H interstitial in low-density amorphous InGaZnO4 (5.53 g/cm³), 168-atom supercell, sample 3
functional: HSE06 (relaxed in HSE06) + transition-state theory with r2SCAN prefactors
remark: a learned potential made the glass; the activation energy is too high, to judge by measurements; the highest saddle's energy is only estimated
log10(D [cm²/s]) (q = +1, T = 100 °C): -19.8
log10(D [cm²/s]) (q = +1, T = 200 °C): -16.2
log10(D [cm²/s]) (q = +1, T = 300 °C): -13.8
log10(D [cm²/s]) (q = +1, T = 400 °C): -12.1

hydrogen interstitial (H_i) in a-In-Ga-Zn-O with In:Ga:Zn = 1:3:6, 154-atom supercell, sample 6
functional: HISS + transition-state theory with r2SCAN prefactors
remark: a learned potential made the glass; the activation energy is too high, to judge by measurements
log10(D [cm²/s]) (q = +1, T = 100 °C): -15.4
log10(D [cm²/s]) (q = +1, T = 200 °C): -12.3
log10(D [cm²/s]) (q = +1, T = 300 °C): -10.3
log10(D [cm²/s]) (q = +1, T = 400 °C): -8.9

a-In-Ga-O (In:Ga = 1:5) containing an H_i defect, 180-atom supercell, sample 3
functional: HSE06 + transition-state theory with r2SCAN prefactors
remark: a learned potential made the glass; the activation energy is too high, to judge by measurements
log10(D [cm²/s]) (q = +1, T = 100 °C): -22.5
log10(D [cm²/s]) (q = +1, T = 200 °C): -17.9
log10(D [cm²/s]) (q = +1, T = 300 °C): -14.8
log10(D [cm²/s]) (q = +1, T = 400 °C): -12.7

a-In-Zn-O (In:Zn = 1:2) containing an H_i defect, 156-atom supercell, sample 7
functional: HSE06 (relaxed in HSE06) + transition-state theory with r2SCAN prefactors
remark: a learned potential made the glass; the activation energy is too high, to judge by measurements; a lower path may be missing
log10(D [cm²/s]) (q = +1, T = 100 °C): -17.3
log10(D [cm²/s]) (q = +1, T = 200 °C): -13.9
log10(D [cm²/s]) (q = +1, T = 300 °C): -11.6
log10(D [cm²/s]) (q = +1, T = 400 °C): -10.0

amorphous In2O3 with an O vacancy, 180-atom supercell, sample 3
functional: r2SCAN + transition-state theory
remark: a learned potential made the glass; not checked against measurements
log10(D [cm²/s]) (q = +2, T = 100 °C): -17.5
log10(D [cm²/s]) (q = +2, T = 200 °C): -14.1
log10(D [cm²/s]) (q = +2, T = 300 °C): -12.0
log10(D [cm²/s]) (q = +2, T = 400 °C): -10.5

interstitial H in amorphous In-Ga-Zn oxide (In:Ga:Zn = 4:1:1), 174-atom sample no. 5
functional: HSE06 + transition-state theory with r2SCAN prefactors
remark: a learned potential made the glass; the activation energy is too high, to judge by measurements
log10(D [cm²/s]) (q = +1, T = 100 °C): -19.6
log10(D [cm²/s]) (q = +1, T = 200 °C): -15.9
log10(D [cm²/s]) (q = +1, T = 300 °C): -13.5
log10(D [cm²/s]) (q = +1, T = 400 °C): -11.8

a-Ga-Zn-O (Ga:Zn = 1:5) containing an H_i defect, 150-atom supercell, sample 6
functional: DD-PBE0 + transition-state theory with r2SCAN prefactors
remark: a learned potential made the glass; the activation energy is too high, to judge by measurements
log10(D [cm²/s]) (q = +1, T = 100 °C): -20.6
log10(D [cm²/s]) (q = +1, T = 200 °C): -16.6
log10(D [cm²/s]) (q = +1, T = 300 °C): -14.0
log10(D [cm²/s]) (q = +1, T = 400 °C): -12.1

vacant O site in amorphous Ga–Zn oxide (Ga:Zn = 2:1), sample mean
functional: HISS + transition-state theory with r2SCAN prefactors
remark: a learned potential made the glass; not checked against measurements
log10 D (cm²/s) at 100 °C, EF at the CBM, with trapping in charge state 0: -41.0
log10 D (cm²/s) at 200 °C, EF at the CBM, with trapping in charge state 0: -32.5
log10 D (cm²/s) at 300 °C, EF at the CBM, with trapping in charge state 0: -27.0
log10 D (cm²/s) at 400 °C, EF at the CBM, with trapping in charge state 0: -23.1

oxygen vacancy (V_O) in amorphous indium gallium zinc oxide with In:Ga:Zn = 1:3:2, 168-atom supercell, sample 3
functional: HISS + transition-state theory with r2SCAN prefactors
remark: a learned potential made the glass; not checked against measurements
log10 D (cm²/s) at 100 °C, EF at the CBM, with trapping in charge state 0: -31.9
log10 D (cm²/s) at 200 °C, EF at the CBM, with trapping in charge state 0: -25.2
log10 D (cm²/s) at 300 °C, EF at the CBM, with trapping in charge state 0: -21.0
log10 D (cm²/s) at 400 °C, EF at the CBM, with trapping in charge state 0: -17.9

oxygen vacancy (V_O) in amorphous indium gallium zinc oxide with In:Ga:Zn = 2:1:2, 161-atom supercell, sample 2
functional: r2SCAN + transition-state theory
remark: a learned potential made the glass; not checked against measurements
log10 D (cm²/s) at 100 °C, EF at the CBM, with trapping in charge state 0: -19.1
log10 D (cm²/s) at 200 °C, EF at the CBM, with trapping in charge state 0: -15.3
log10 D (cm²/s) at 300 °C, EF at the CBM, with trapping in charge state 0: -12.9
log10 D (cm²/s) at 400 °C, EF at the CBM, with trapping in charge state 0: -11.2

hydrogen interstitial (H_i) in a-In-Ga-Zn-O with In:Ga:Zn = 1:1:4, 156-atom supercell, sample 1
functional: HISS + transition-state theory with r2SCAN prefactors
remark: a learned potential made the glass; the activation energy is too high, to judge by measurements; the highest saddle's energy is only estimated
log10(D [cm²/s]) (q = +1, T = 100 °C): -17.7
log10(D [cm²/s]) (q = +1, T = 200 °C): -14.0
log10(D [cm²/s]) (q = +1, T = 300 °C): -11.6
log10(D [cm²/s]) (q = +1, T = 400 °C): -10.0

oxygen vacancy (V_O) in amorphous indium gallium zinc oxide with In:Ga:Zn = 1:1:2, 162-atom supercell, sample 4
functional: HSE06 + transition-state theory with r2SCAN prefactors
remark: a learned potential made the glass; not checked against measurements; corrected for the glass's own relaxation
log10(D [cm²/s]) (q = +2, T = 100 °C): -15.5
log10(D [cm²/s]) (q = +2, T = 200 °C): -12.8
log10(D [cm²/s]) (q = +2, T = 300 °C): -11.0
log10(D [cm²/s]) (q = +2, T = 400 °C): -9.8

vacant O site in amorphous In–Ga oxide (In:Ga = 1:2), 180-atom supercell, sample 5
functional: HSE06 (relaxed in HSE06) + transition-state theory with r2SCAN prefactors
remark: a learned potential made the glass; not checked against measurements
log10(D [cm²/s]) (q = +2, T = 100 °C): -16.9
log10(D [cm²/s]) (q = +2, T = 200 °C): -13.7
log10(D [cm²/s]) (q = +2, T = 300 °C): -11.7
log10(D [cm²/s]) (q = +2, T = 400 °C): -10.3

a-In-Zn-O (In:Zn = 1:5) containing an H_i defect, 150-atom supercell, sample 6
functional: DD-PBE0 + transition-state theory with r2SCAN prefactors
remark: a learned potential made the glass; the activation energy is too high, to judge by measurements; the highest saddle's energy is only estimated
log10(D [cm²/s]) (q = +1, T = 100 °C): -14.4
log10(D [cm²/s]) (q = +1, T = 200 °C): -11.8
log10(D [cm²/s]) (q = +1, T = 300 °C): -10.1
log10(D [cm²/s]) (q = +1, T = 400 °C): -8.9

an O vacancy in amorphous In-Ga-Zn oxide (In:Ga:Zn = 3:1:1), 168-atom sample no. 2
functional: DD-PBE0 + transition-state theory with r2SCAN prefactors
remark: a learned potential made the glass; not checked against measurements
log10(D [cm²/s]) (q = +2, T = 100 °C): -23.5
log10(D [cm²/s]) (q = +2, T = 200 °C): -18.8
log10(D [cm²/s]) (q = +2, T = 300 °C): -15.8
log10(D [cm²/s]) (q = +2, T = 400 °C): -13.7

interstitial H in amorphous In-Ga-Zn oxide (In:Ga:Zn = 1:2:1), 171-atom sample no. 8
functional: HISS + transition-state theory with r2SCAN prefactors
remark: a learned potential made the glass; the activation energy is too high, to judge by measurements; the highest saddle's energy is only estimated
log10 D (cm²/s) at 100 °C, EF at the CBM, with trapping in charge state -1: -28.4
log10 D (cm²/s) at 200 °C, EF at the CBM, with trapping in charge state -1: -22.6
log10 D (cm²/s) at 300 °C, EF at the CBM, with trapping in charge state -1: -18.7
log10 D (cm²/s) at 400 °C, EF at the CBM, with trapping in charge state -1: -16.0

interstitial H in amorphous In-Ga oxide (In:Ga = 1:1), 180-atom sample no. 5
functional: r2SCAN + transition-state theory
remark: a learned potential made the glass; the activation energy is too high, to judge by measurements
log10(D [cm²/s]) (q = +1, T = 100 °C): -17.7
log10(D [cm²/s]) (q = +1, T = 200 °C): -14.2
log10(D [cm²/s]) (q = +1, T = 300 °C): -12.0
log10(D [cm²/s]) (q = +1, T = 400 °C): -10.3

a-Ga-Zn-O (Ga:Zn = 1:2) containing an H_i defect, 156-atom supercell, sample 5
functional: HSE06 + transition-state theory with r2SCAN prefactors
remark: a learned potential made the glass; the activation energy is too high, to judge by measurements
log10 D (cm²/s) at 100 °C, EF at the CBM, with trapping in charge state -1: -20.3
log10 D (cm²/s) at 200 °C, EF at the CBM, with trapping in charge state -1: -16.4
log10 D (cm²/s) at 300 °C, EF at the CBM, with trapping in charge state -1: -13.9
log10 D (cm²/s) at 400 °C, EF at the CBM, with trapping in charge state -1: -12.1

a-In-Zn-O (In:Zn = 1:1) containing an H_i defect, 162-atom supercell, sample 5
functional: r2SCAN + transition-state theory
remark: a learned potential made the glass; the activation energy is too high, to judge by measurements
log10(D [cm²/s]) (q = +1, T = 100 °C): -18.5
log10(D [cm²/s]) (q = +1, T = 200 °C): -14.8
log10(D [cm²/s]) (q = +1, T = 300 °C): -12.4
log10(D [cm²/s]) (q = +1, T = 400 °C): -10.7

hydrogen interstitial (H_i) in a-In-Ga-Zn-O with In:Ga:Zn = 3:1:2, 168-atom supercell, sample 3
functional: r2SCAN + transition-state theory
remark: a learned potential made the glass; the activation energy is too high, to judge by measurements; corrected for the glass's own relaxation
log10(D [cm²/s]) (q = +1, T = 100 °C): -18.8
log10(D [cm²/s]) (q = +1, T = 200 °C): -15.4
log10(D [cm²/s]) (q = +1, T = 300 °C): -13.1
log10(D [cm²/s]) (q = +1, T = 400 °C): -11.6

oxygen vacancy (V_O) in amorphous indium gallium zinc oxide with In:Ga:Zn = 1:4:1, 174-atom supercell, sample 8
functional: HISS + transition-state theory with r2SCAN prefactors
remark: a learned potential made the glass; not checked against measurements
log10(D [cm²/s]) (q = +2, T = 100 °C): -23.1
log10(D [cm²/s]) (q = +2, T = 200 °C): -18.4
log10(D [cm²/s]) (q = +2, T = 300 °C): -15.3
log10(D [cm²/s]) (q = +2, T = 400 °C): -13.2

hydrogen interstitial (H_i) in a-In-Ga-Zn-O with In:Ga:Zn = 4:2:3, 168-atom supercell, sample 3
functional: HSE06 (relaxed in HSE06) + transition-state theory with r2SCAN prefactors
remark: a learned potential made the glass; the activation energy is too high, to judge by measurements; corrected for the glass's own relaxation
log10 D (cm²/s) at 100 °C, EF at the CBM, with trapping in charge state -1: -18.5
log10 D (cm²/s) at 200 °C, EF at the CBM, with trapping in charge state -1: -14.8
log10 D (cm²/s) at 300 °C, EF at the CBM, with trapping in charge state -1: -12.3
log10 D (cm²/s) at 400 °C, EF at the CBM, with trapping in charge state -1: -10.6

hydrogen interstitial (H_i) in amorphous Ga2O3, 180-atom supercell, sample 8
functional: r2SCAN + transition-state theory
remark: a learned potential made the glass; the activation energy is too high, to judge by measurements
log10 D (cm²/s) at 100 °C, EF at the CBM, with trapping in charge state -1: -19.3
log10 D (cm²/s) at 200 °C, EF at the CBM, with trapping in charge state -1: -15.6
log10 D (cm²/s) at 300 °C, EF at the CBM, with trapping in charge state -1: -13.2
log10 D (cm²/s) at 400 °C, EF at the CBM, with trapping in charge state -1: -11.5

hydrogen interstitial (H_i) in a-In-Ga-Zn-O with In:Ga:Zn = 2:1:3, 162-atom supercell, sample 7
functional: HSE06 + transition-state theory with r2SCAN prefactors
remark: a learned potential made the glass; the activation energy is too high, to judge by measurements
log10(D [cm²/s]) (q = +1, T = 100 °C): -18.1
log10(D [cm²/s]) (q = +1, T = 200 °C): -14.6
log10(D [cm²/s]) (q = +1, T = 300 °C): -12.3
log10(D [cm²/s]) (q = +1, T = 400 °C): -10.7